B3LYP-D4/C-PCM gives the third intermediate in the aqueous cleavage of the Si-O bond of SiF3-OSi(NH2)3 (a cluster model of silicon oxynitride) by water (3 further explicit waters, in pure water, associative path; at this point: adduct) a Si(central)–O(leaving) bond length of 1.892 Å.